First-principles data

formula	symmetry	case	theory	remark	result
cubic carbon	Fd-3m	H–B defect pair (H_i–B_C), overall spin moment 0 μB when the defect charge is 0, 1 μB when it is -1	HISS	the pair isn't bound at some charges; one vibration describes it poorly; such values missed their lab check	dimensionless Huang–Rhys coupling constant S for the defect relaxing in charge state 0 from its charge -1 geometry 9.6; effective mode energy in charge state 0, one-dimensional 0/-1 configuration coordinate 177 meV; effective mode energy in charge state -1, one-dimensional 0/-1 configuration coordinate 142 meV
gallium arsenide	-	vacancy–B defect pair (Vac_As–B_Ga), overall spin moment 1 μB when the defect charge is 0, 0 μB when it is -1, metastable arrangement when it is 0	r2SCAN meta-GGA	the same atoms are lower as another defect; a lower electronic state was found; the pair isn't bound at some charges; one vibration describes it poorly; such values missed their lab check	dimensionless Huang–Rhys coupling constant S for the defect relaxing in charge state 0 from its charge -1 geometry 40; effective mode energy in charge state 0, one-dimensional 0/-1 configuration coordinate 8 meV; dimensionless Huang–Rhys coupling constant S for the defect relaxing in charge state -1 from its charge 0 geometry 34; effective mode energy in charge state -1, one-dimensional 0/-1 configuration coordinate 13 meV; full width at half maximum of the emission band at 0 K for hole capture at charge -1 0.11 eV
hexagonal La2O3	P-3m1	C on La's site, net spin 1 μB at charge 0 and 0 μB at charge -1, in a metastable form at charge 0	r2SCAN meta-GGA	it has rearranged away from the named sites; one charge is never the lowest (negative U); one vibration describes it poorly; such values missed their lab check	dimensionless Huang–Rhys coupling constant S for the defect relaxing in charge state 0 from its charge -1 geometry 45; effective mode energy in charge state 0, one-dimensional 0/-1 configuration coordinate 33 meV; dimensionless Huang–Rhys coupling constant S for the defect relaxing in charge state -1 from its charge 0 geometry 37; effective mode energy in charge state -1, one-dimensional 0/-1 configuration coordinate 47 meV
sinoite (disilicon dinitride oxide)	-	Ge on the Si site, overall spin moment 1 μB when the defect charge is -1, 0 μB when it is -2	DD-r2SCAN	one charge is never the lowest (negative U); it has rearranged away from the named sites; the same atoms are lower as another defect; one vibration describes it poorly; such values missed their lab check	dimensionless Huang–Rhys coupling constant S for the defect relaxing in charge state -1 from its charge -2 geometry 65; effective mode energy in charge state -1, one-dimensional -1/-2 configuration coordinate 33 meV; dimensionless Huang–Rhys coupling constant S for the defect relaxing in charge state -2 from its charge -1 geometry 77; effective mode energy in charge state -2, one-dimensional -1/-2 configuration coordinate 26 meV; full width at half maximum of the emission band at 0 K for hole capture at charge -2 0.52 eV